{"compound": "tetragonal GeNi2Pt2Si", "space_group": "P4mm", "method": "optB88-vdW", "mean density of states in a window of roughly ±0.4 eV centred on E_F [states/eV per atom]": 0.206}
{"compound": "ZnHfSb", "space_group": "P4/nmm", "method": "r²SCAN", "mean density of states in a window of roughly ±0.4 eV centred on E_F [states/eV per atom]": 0.351, "largest normal-mode wavenumber at the simulation cell's Brillouin-zone center [1/cm]": 189.7}